DFT results

transition-state theory on rev-vdW-DF2//r²SCAN+rVV10 gives the reaction MoO2Cl2 → MoO2Cl* + Cl* at a full inhibitor layer of hexamethyldisilazane (bound by SiMe3(NHSiMe3) → SiC3H10N* + SiC3H9*; 1.3 per nm²), less one molecule per cell, on clean Mo(110) surface (10 Pa gas pressure, 1.54 nm² cell) (remark: not checked against measurements; an upper limit; with estimated vibrations) a base-10 logarithm of the reactive sticking coefficient, 400 °C of 0.0. transition-state theory on r²SCAN+rVV10 predicts that the reaction Ru(chd)(CO)3 → C9H7O3Ru* + H* (by C-H scission, on the surface's metal atoms; Ru(chd)(CO)3 = tricarbonyl(1,3-cyclohexadiene)ruthenium) at a full inhibitor layer of bis(dimethylamino)dimethylsilane (bound by SiMe2(NMe2)2 → SiC4H12N* + C2H6N*; 1.1 per nm²), less one molecule per cell, on bare TiN(100) (1.78 nm² cell, gas at 10 Pa) (remark: not checked against measurements; no saddle was found; the products lie above the transition state; with estimated vibrations) has a base-10 logarithm of the reactive sticking coefficient, 250 °C of -1.9. transition-state theory on r²SCAN+rVV10 predicts that the reaction Mo(C6H6)2 → C12H11Mo* + H* (by C-H scission) at a full inhibitor layer of bis(dimethylamino)dimethylsilane (bound by SiMe2(NMe2)2 → SiC4H12N* + C2H6N*; 1.3 per nm²), less one molecule per cell, on clean W(110) surface (10 Pa gas pressure, 1.48 nm² cell) (remark: not checked against measurements; a structure isn't fully relaxed; with estimated vibrations) has a base-10 logarithm of the reactive sticking coefficient, 250 °C of 0.0. transition-state theory on ωB97M-V//r²SCAN+rVV10 gives the reaction C6H13S* + H2 → HexSH + H* at a full inhibitor layer of hexanethiol (bound by HexSH + OH* → C6H13S* + H2O; 4.5 per nm²) on a-Al2O3 with a surface OH coverage of 7.2 per nm² (10 Pa gas pressure, 1.11 nm² cell) (remark: r2SCAN+rVV10 missed its lab check on layers' densities and losses; an upper limit; one patch of a glass that a learned potential made; the slab has a lower form) a base-10 logarithm of the reactive sticking coefficient, 250 °C of -20.8. transition-state theory on r²SCAN+rVV10 predicts that the reaction MoO2Br* + H2 → MoHO2* + HBr on amorphous SiO2 with 4.1 OH/nm², functionalized by O-H* + MoO2Br2 → O-MoO2Br* + HBr (10 Pa gas pressure, 1.45 nm² cell) (remark: not checked against measurements; no saddle was found; one patch of a glass that a learned potential made; the reference surface relaxed to a lower form; the slab has a lower form) has a base-10 logarithm of the reactive sticking coefficient, 250 °C of -13.8.